Hf5ZrIn6 (Immm, No. 71) was studied in r2SCAN, where its average net Bader charge per Hf atom equals 0.79 e, its average net Bader charge per Zr atom equals 0.88 e and its average net Bader charge per In atom equals -0.80 e.
CsTl2CeF6 (P21/c, No. 14) was studied in r2SCAN+U, where its spontaneous magnetization equals 0.051 T.
MnTa2S5 (Cmcm, No. 63) was studied in r2SCAN+rVV10, where its electronic density of states N(E_F) with SO coupling equals 0.18 per eV per atom and its cohesive energy E_c including the spin-orbit interaction equals 5.37 eV per atom.
Within r2SCAN, La2AuAl (P21/m, No. 11) is found to have a worst-axis resistivity scaling figure of merit ρ_0 × λ of 37.9 ×10⁻¹⁶ Ω m².
Within r2SCAN, rhodarsenide (Rh2As) is found to have an absorption cross section per unit volume of a small sphere in water from 400 to 700 nm of 12 μm²/μm³ and an absorption cross section per unit volume of a small sphere in water from 700 to 1350 nm of 4.7 μm²/μm³.
Ba2Zn2P3 (C2/m, No. 12) was studied in r2SCAN+rVV10, where its average net Bader charge per Ba atom equals 1.31 e, its average net Bader charge per Zn atom equals 0.55 e and its average net Bader charge per P atom equals -1.25 e.
Ba2PdIn7 (P-4m2, No. 115) was studied in r2SCAN, where its mean atomic volume equals 28.7 A^3/atom.
Zr2Sb2S7 (Imm2, No. 44) was studied in r2SCAN+rVV10, where its electron DOS mass m_de equals 2.0 m_0, its effective density of states in the conduction band at 300 K equals 7e+19 cm^-3, its splitting between the lowest and second-lowest conduction bands equals 0.69 eV, its hole effective mass equals 1.4 m_0, its DOS effective mass m*_DOS (holes) equals 2.4 m_0 and its hole effective density of states (Nv) at 300 K equals 9.5e+19 cm^-3.
Within r2SCAN+U+rVV10, Na2MnCl5 (Cmcm, No. 63) is found to have an average net Bader charge per Na atom of 0.88 e, an average net Bader charge per Mn atom of 1.61 e and an average net Bader charge per Cl atom of -0.68 e.
Within r2SCAN, Mn2Pd7Au2 (Imm2, No. 44) is found to have a Fermi-level density of states of 0.33 per eV per atom.
BiS2 (C2/m, No. 12) was studied in r2SCAN+rVV10 shifted to the HSE06 gap, where its refractive index extrapolated to infinite wavelength equals 3.41, its high-frequency relative permittivity equals 11.6, its optical constant n at 589 nm equals 4.39, its birefringence in the long-wavelength limit equals 0.456, its birefringence value (Δn) at λ = 589 nm equals 1.048 and its photon energy at which the direct absorption coefficient reaches 1 μm⁻¹ equals 1.92 eV.
MgFeRh2 (P4/mmm) was studied in r2SCAN, where its intraband plasma frequency equals 5.02 eV, its rms Fermi velocity ⟨v_F²⟩^(1/2) equals 6.31 ×10⁵ m/s, its ρλ equals 14.3 ×10⁻¹⁶ Ω m², its lowest free-carrier plasma energy equals 4.69 eV, its max. plasma freq. equals 5.62 eV and its resistivity × MFP along the best axis equals 11.3 ×10⁻¹⁶ Ω m².